Calculated properties

crystal, space group, functional, remark, formation energy [eV/atom]
rhombohedral Ru₂N, "R3̄m, no. 166", r2SCAN, -, 0.49
orthorhombic germylene, "P2₁2₁2₁, no. 19", SevenNet-l3i5 (machine-learned potential), doubtful: it includes the strain energy of another functional's geometry, 0.37